cobalt disilicide (#225), cleavage along a (111) plane doped with Fe at Co sites, C1 fluorite type, Fe density 2.05 nm⁻² (1/4 planar primitive cells), cell kept neutral, split between atomic planes 1.53 Å apart, Si as the outermost layer on each side
functional: RPBE on rescaled r2SCAN geometries
remark: not checked against measurements; may be of another magnetic state
change in the relaxed work of separation per Fe atom (its segregation energy from the crystal to the new surface, negative if it embrittles): 0.01 eV
relative change in the relaxed work of separation (from the pure crystal's): 0.1 %
relaxed work of separation (both faces together): 2.63 J/m²